α-cristobalite SiO2(101) with 4.9 single silanols per nm², band of the O-H stretch of weakly hydrogen-bonded OH bonded to Si (the lower in wavenumber of 2 such; one mode per cell) at the reacting site after the step O-H* + BCl3 → O-BCl2* + HCl, 1.6 nm² cell; DFT-PBEsol (remark: such values missed their lab check in r2SCAN+rVV10; the product may have lower forms); harmonic normal-mode frequency: 3478 1/cm
β-Si3N4(0001) with 6.0 NH2 and 6.0 NH per nm², band of the bend of NH bonded to two Si (the higher in wavenumber of 2 such; 2 modes per cell) at the reacting site after the step N-H* + N-Hf(NH2)3* → (N)2Hf(NH2)2* + NH3 (earlier: HfCl4 binds at N-H and loses Cl as HCl, then NH3 replaces the grafted group's Cl with NH2, releasing HCl (three times)), 1.5 nm² cell; rev-vdW-DF2 (remark: such values missed their lab check in r2SCAN+rVV10; the product may have lower forms); intensity-weighted band center in the harmonic approximation: 1152 1/cm